DFT results

Ta₈Co₃NiAl₁₂ (space group R3̄m, No. 166) was studied in TASK, where its electronic density of states near the Fermi level (within about 0.4 eV) equals 0.668 states/eV per atom.
Within optPBE-vdW, TaWNiAl₅ (space group Pmm2, No. 25) is found to have an electronic density of states near the Fermi level (within about 0.2 eV) of 0.489 states/eV per atom.
Ru₂Co₃Ag₃ (space group Pmm2, No. 25) was studied in HSE06, where its electronic density of states near the Fermi level (within about 0.2 eV) equals 0.315 states/eV per atom, its spin polarization around the Fermi energy equals -33.99 % and its largest on-site spin moment equals 2.311 μ_B.
Ba₂CoPtN (space group P4/mmm, No. 123) was studied in PBEsol (remark: not the ground state; doubtful), where its electronic density of states near the Fermi level (within about 0.2 eV) equals 0.441 states/eV per atom, its polycrystalline shear modulus in the Voigt-Reuss-Hill approximation equals 31.76 GPa, its Hill Young's modulus E_H equals 83.74 GPa, its C11 equals 124.5 GPa, its C12 equals 38.78 GPa and its C13 equals 31.55 GPa.
Within HSE06, cotunnite HfO₂ (space group Pnma, No. 62) (-1% uniaxial strain along [010]) is found to have a computed energy gap of 4.8 eV. Experimentally, unstrained HfO2 (amorphous) has a band gap of 5.7 eV (electron energy loss spectroscopy).
Within PBEsol, Pd₅Bi (space group Cmme, No. 67) is found to have an electronic density of states near the Fermi level (within about 0.4 eV) of 0.795 states/eV per atom.
Pd₂CrTe₄ (space group C2/m, No. 12) (spins up-down-up-down) was studied in LDA, where its largest on-site spin moment equals 2.234 μ_B and its energy relative to the ferromagnetically initialized state equals 31.96 meV per Cr atom.
Zn₆SSeTe₄ (space group Cm, No. 8) was studied in HSE06, where its computed energy gap equals 2.0 eV.
Within PBEsol, LaMn₂GeSi (space group I4mm, No. 107) (+0.5% biaxial strain in the (001) plane) is found to have a volume per atom of 17 Å3/atom.
Lu₄P₃Bi (space group Pm3̄m, No. 221) was studied in LDA, where its longitudinal sound velocity v_l (polycrystalline) equals 4.286 km/s, its shear sound speed (polycrystalline) equals 2.559 km/s and its Debye characteristic temperature from elastic data equals 302.3 K.
La4GeSi3 (space group Pmm2) (+1.5% biaxial strain in the (001) plane) was studied in HISS, where its volume per atom equals 27 Å3/atom.
Rh (+2% uniaxial strain along [110]) was studied in LDA, where its electronic density of states near the Fermi level (within about 0.2 eV) equals 1.358 states/eV per atom and its Fermi velocity averaged over the Fermi surface equals 5.922 10⁵ m/s.
Al8Ge (space group I4/mmm) was studied in r2SCAN+rVV10, where its volume per atom equals 16 Å3/atom.
Within PBEsol, CoAg₇ (space group Fm3̄m, No. 225) (on the lattice of CoPd7) is found to have a mean nearest-neighbour (NN) spacing of 2.717 Å and an average Ag-site bond length (12 nearest neighbors) of 2.717 Å.
Within PBEsol, RbLiSiF₆ (space group P312, No. 149) is found to have an enthalpy of formation of -3.2 eV atom⁻¹.
Within PBEsol, TlCuSe (space group P6₃/mmc, No. 194) is found to have a C44 of 17.98 GPa, a Hill-averaged Poisson ratio of 0.355, a longitudinal sound velocity v_l (polycrystalline) of 2.900 km/s, a shear sound speed (polycrystalline) of 1.375 km/s and a Debye characteristic temperature from elastic data of 162.4 K.
Within mBEEF, Ge2Te (space group Cmcm) (remark: doubtful: it includes the strain energy of another functional's geometry) is found to have an enthalpy of formation of 0.0 eV atom⁻¹.
Within Stillinger-Weber (force field), Cd₂STe (space group R3m, No. 160) (R3m order with 38% unlike pairs) is found to have an energy per atom referenced to the R3m-ordered phase with 25% unlike pairs of 0.096 meV per atom.
Within r2SCAN, VAl₈ (space group I4/mmm, No. 139) is found to have an electronic density of states near the Fermi level (within about 0.2 eV) of 0.499 states/eV per atom, a spin polarization around the Fermi energy of 5.30 % and a largest on-site spin moment of 1.591 μ_B.
Within r2SCAN, Co₃CuAl₄ (space group P2/m, No. 10) is found to have a volume per atom of 12 Å3/atom.
Sr₂RuFeO₆ (space group C2/m, No. 12) (+0.5% uniaxial strain along [100]) was studied in PBEsol, where its magnetic moment per atom equals 0.6 Bohr magnetons per atom.
C2H3AuClN (space group P21/m) was studied in SevenNet-l3i5+D3(BJ) (machine-learned potential), where its volume per atom equals 14 Å3/atom.
Al4N3P (space group Amm2) was studied in r2SCAN, where its shear sound speed (polycrystalline) equals 5.497 km/s and its Debye characteristic temperature from elastic data equals 781.5 K.
Within HSE06, CoNiAgCu (space group Pmm2) (-1% uniaxial strain along [001]) is found to have a computed energy gap of 0.0 eV.
C₄Cl₆ (space group C2/m, No. 12) was studied in r2SCAN+D3(BJ), where its mass per unit volume equals 1.698 g/cc, its mean nearest-neighbour (NN) spacing equals 1.600 Å, its unit-cell parameter c equals 5.681 Å and its avg. 1NN shell distance (Cl site) equals 1.786 Å.
Ba2Cr4As4N (space group Pmmm) (spins alternating (100) planes) was studied in r2SCAN, where its electronic density of states near the Fermi level (within about 0.4 eV) equals 0.312 states/eV per atom, its spin polarization around the Fermi energy equals -33.01 %, its largest on-site spin moment equals 3.462 μ_B and its ΔE vs. ferromagnetic start equals -151.4 meV per Cr atom.
Within r2SCAN+SOC, Au8In2SnPbSb4 (space group Cmmm) (+4.5% shear strain between [100] and [010]) is found to have an electronic density of states near the Fermi level (within about 0.4 eV) of 0.410 states/eV per atom.
HfTi2PdNi3P4 (space group Pm) (-1% biaxial strain in the (001) plane) was studied in AM05, where its electronic density of states near the Fermi level (within about 0.4 eV) equals 0.377 states/eV per atom.
Within PET-OMAD-S (machine-learned potential), Cd₇STe₆ (space group R3m, No. 160) is found to have a C44 of 12.10 GPa, a Hill-averaged Poisson ratio of 0.348, a longitudinal sound velocity v_l (polycrystalline) of 3.234 km/s, a shear sound speed (polycrystalline) of 1.560 km/s and a Debye characteristic temperature from elastic data of 163.1 K.
Fe2Ni4SeS3 (space group Cm) was studied in HSE06 (remark: doubtful: the run may have ended in a false, metastable or unconverged electronic or spin state), where its electronic density of states near the Fermi level (within about 0.2 eV) equals 0.198 states/eV per atom.
Within HISS, Zr₂B₃ (space group Cmcm, No. 63) is found to have a computed energy gap of 0.0 eV.
Mg₂CuInSe₄ (space group I4̄, No. 82) (at 6 GPa) was studied in r2SCAN, where its hole effective mass (harmonic mean over directions) equals 0.663 m0.